Calculated properties

[rev-vdW-DF2] CH3COOH adsorbed on bare Ag(111), molecularly adsorbed at 0.87 per nm²: shortest bond from adsorbate O to surface Ag = 2.50 Å